Computed values

alpha-tin(II) oxide; r2SCAN+rVV10 (remark: doubtful: it includes the strain energy of another functional's geometry); energy relative to the Cmc21 structure: -151.8 meV/atom
TaVO4 (I41md, no. 109); PET-OMat-S (machine-learned potential); energy relative to the Cmc21 structure: -148.2 meV/atom
PdBi (P63/mmc, no. 194); SCAN (remark: doubtful: it includes the strain energy of another functional's geometry); energy relative to the Cmc21 structure: -69.76 meV/atom